Q: What does r2SCAN+rVV10, with faces that a learned potential relaxed and DFT didn't give for CaLaAsTe (P4/mmm) (face: (0 0 1))?
A: The E_f (5 nm NP, from slabs relaxed by MLIP, not DFT) is -1.641 eV per atom.

Task: estimate the r2SCAN+rVV10, with faces that a learned potential relaxed and DFT didn't result for rhombohedral Cs₃Ga₁₃As₁₀ (R3̄, rhombohedral).
Answer: E_f (5 nm NP, from slabs relaxed by MLIP, not DFT) -0.307 eV per atom